First-principles data

N2S3O2 [C2/c], at 2 GPa; HSE06+D3(BJ); calculated min. direct gap 2.284 eV
BeCd₄S₅ [I4̄, #82], at 2 gigapascals; r2SCAN+D4; calculated electronic band gap 2.1 eV
InGa₃AlN₅ [Imm2, #44]; HSE; calculated electronic band gap 2.4 eV
ZrRuPdGa [F4̄3m, #216]; r²SCAN; DOS near EF (about ±0.2 eV) 0.655 states/eV per atom; Fermi velocity averaged over the Fermi surface 4.011 10⁵ m/s; isotropically averaged Drude plasma energy 4.480 eV; ρ × λ (directional average) 10.70 10⁻¹⁶ Ω m²
SnCdS₂ [Pmmm, #47]; r2SCAN+rVV10; formation enthalpy -0.6 eV per atom
Sc₅Ir [C2/m, #12]; GGA-PBEsol; incompressibility 69 GPa
rhombohedral germanium selenide; GGA-PBEsol (remark: doubtful: differences from other cells or methods may come from unequal k-meshes, smearings or other settings); isotropically averaged linear thermal expansion coefficient (TEC) at 300 K 14.58 ×10⁻⁶ K⁻¹; heat-capacity-weighted average of the mode Grüneisen parameters at 300 K 1.094
CuInAl3GaO8 [R3m], -1% biaxial strain in the (0001) plane; GGA-PBEsol (remark: doubtful: the gap is so narrow that the bands may be crossed or inverted); calculated electronic band gap 0.0 eV
La₂AgCu₃ [Pmm2, #25]; PET-OMat-S (machine-learned potential) (remark: without LO-TO splitting); highest optical phonon frequency at Γ 180 cm⁻¹
NaCuHgSnSSe₃ [P1, #1]; HSE; calculated min. direct gap 0.884 eV
LaBS₃ [C2/m, #12]; optB88-vdW; average volume per atom 20 Å³ per atom
Ag₂ZnSiS₃Se [Cm, #8]; HLE16; electron effective mass 0.30 m0
Hf5ZrAs8 [I-4]; PET-OMAD-S (machine-learned potential); shear sound speed (polycrystalline) 2.534 km s⁻¹; Debye temperature ΘD from the average sound velocity 316.6 K
ZnRhIn₂ [P4/mmm, #123]; r²SCAN; formation enthalpy -0.1 eV per atom
Rh₂CuAl [P4/mmm, #123]; PBEsol+DMFT; largest local d moment surviving at long times in the paramagnet 0.113 Bohr magnetons; maximum instantaneous local moment of a d shell 1.162 Bohr magnetons; quasiparticle mass enhancement 1.191
Al₃PAs₂ [I4̄m2, #119], -1% biaxial strain parallel to (001); r²SCAN; average volume per atom 22 Å³ per atom
RhPS [P2₁3, #198]; PET-OMAD-S (machine-learned potential); incompressibility 166 GPa
AsTe₂ [P3̄m1, #164]; HSEsol+SOC; average volume per atom 27 Å³ per atom
HfRu₂P₂ [I4/mmm, #139]; GGA-PBEsol; (ρλ)_ab 15.10 10⁻¹⁶ Ω m²; ρλ product along [001] 9.656 10⁻¹⁶ Ω m²; νH 0.324; polycrystalline P-wave velocity 5.942 km s⁻¹; shear sound speed (polycrystalline) 3.033 km s⁻¹; Debye temperature ΘD from the average sound velocity 416.9 K
MgHfGa2 [P4/mmm]; PET-OMAD-S (machine-learned potential) (remark: without LO-TO splitting); highest optical phonon frequency at Γ 285 cm⁻¹
TiMoC [Pmn2₁, #31]; WC (remark: doubtful: it includes the strain energy of another functional's geometry); formation enthalpy -0.6 eV per atom
SrZn₄Si₃ [P4/mmm, #123]; HSE; DOS near EF (about ±0.2 eV) 0.162 states/eV per atom
rubidium cadmium chloride (RbCdCl₃) [P6₃/mmc, #194], +1.5% biaxial strain parallel to (101̄0); ωB97X; calculated min. direct gap 9.599 eV
SrCu₂O₃ [Pmmn, #59], ε_[001] = -1.5%, uniaxial; HSE; calculated electronic band gap 0.0 eV